wurtzite zinc sulphide by r2SCAN → κ_l,avg (300 K) 38.03 W m⁻¹ K⁻¹, lattice thermal conductivity perpendicular to the c axis at room temperature 37.71 W m⁻¹ K⁻¹, lattice thermal conductivity parallel to c (300 K) 38.67 W m⁻¹ K⁻¹, lattice thermal conductivity (κ_xx + κ_yy + κ_zz)/3 at room temperature with one isotope per element 42.09 W m⁻¹ K⁻¹; vs experimental value: ZnS (wurtzite, P63mc): thermal conductivity = 27 W/(m K) (in the basal plane); ZnS (zincblende, F-43m): thermal conductivity = 26.4 W/(m K) (273 K, natural mineral), thermal conductivity = 0.26 W/(cm K) (300 K)